{"formula": "pristine (-111) facet of m-HfO2", "case": "one impact of a neutral 5 eV H atom, normal incidence, impact parameters 0.80 Å to O (1.2 Å deep) and 1.59 Å to Hf (1.2 Å deep), slab at 0 K, depth measured from the topmost host atom, positive inward", "xc": "r²SCAN molecular dynamics", "remark": "one trajectory, not a mean", "distance from the projectile to its nearest atom (at 14.6 fs) [Å]": 1.35, "distance from the projectile to its nearest atom (at 17.1 fs) [Å]": 1.46, "distance from the projectile to its nearest atom (at 31.1 fs) [Å]": 1.40, "distance from the projectile to its nearest atom (at 46.7 fs) [Å]": 0.91, "distance from the projectile to its nearest atom (at 87.5 fs) [Å]": 1.46, "distance from the projectile to its nearest atom (at 152.1 fs) [Å]": 2.08}